Computed values

* PtSe2Br2, neutral selenium on the bromine site (Se_Br) in a sheet, relative to the pure elements, supercell of 20 atoms: r²SCAN E_form 1.43 eV
* Ca3PdIn3Ge2 (space group P31m), Si substituting for Ge, 1 in 6: HSE06 (remark: doubtful: the k-mesh, or the interpolation on it, may be too coarse) density of electronic states g(E) within roughly 0.4 eV on either side of the Fermi level 0.256 states/eV per atom
* Sr2TiRuO6 (space group Fm-3m): PBEsol spin polarization around the Fermi energy -47.16 %, maximum site-projected spin moment 1.143 μ_B
* Hf2MnRh (space group P4/mmm): HSE06 (remark: doubtful: it includes the strain energy of another functional's geometry) ΔEf -0.36 eV atom⁻¹
* La3Sn4Bi (space group I4/mcm), neutral lanthanum vacancy (V_La) (8-fold site), cell size N_atoms = 32: r²SCAN+rVV10 density of electronic states g(E) within roughly 0.4 eV on either side of the Fermi level 0.478 states/eV per atom
* V2AlN (space group P63/mmc), neutral vanadium vacancy (Vac_V), cell size N_atoms = 32: HSE06 density of electronic states g(E) within roughly 0.4 eV on either side of the Fermi level 0.428 states/eV per atom
* Ag2CdSiS3Se (space group Cm), (010) facet, 15.7 Å thick film: WC IP 5.77 eV
* monoclinic As2Te3, gallium atom occupying an arsenic lattice site (Ga_As) (6-fold site), on 1 of 12 sublattice sites: evGW0@r²SCAN computed max. energy gap near EF 0.490 eV, computed ε(lowest unoccupied) − ε(highest occupied) 0.490 eV [experimental value: undoped As2Te3 (monoclinic, C2/m): band gap 1.0 eV (0 K)]